Simulation summary

When the AlH₃* + CuCl* → AlH₃Cl* + Cu* step on the (001) facet of the η2 phase of CuAl with Al/Cu termination, Miller indices referred to axes b < c < a is calculated with rev-vdW-DF2 (remark: a lower path, on which other bonds change too, may exist), the r(Cu···Cl) of the scissile bond in the transition structure is 2.15 Å, the d(Al–Cl) at the transition state for the incipient bond is 3.82 Å, the abs(ν_imag) at the TS, rigid slab is 35 cm-1, the q_Bader(ads) at the TS is -1.34 e and the change in forward activation energy on including zero-point energy is -0.01 eV.